Simulation summary

Compound	System	Method	Remark	Core-level Zn 2p binding-energy shift (relative to its element's mean in the defect-free film) [eV]
InGaZnO4 in a low-density amorphous state at 5.24 g/cm³	Zn atom (with a share of the trapped electrons; neighbours O at 1.90, 1.98 and 2.20 Å; nearest metal Ga at 2.51 Å; 1.75 Å from the defect) at an O vacancy (charge 0; the missing O was bonded to 1 Ga and 3 Zn; nearest metals Ga at 1.6 Å, Zn at 1.7 Å, Zn at 2.5 Å, Zn at 2.6 Å and Zn at 3.7 Å)	LAK ΔSCF on r2SCAN geometries	not checked against measurements; a learned potential made the glass	-0.19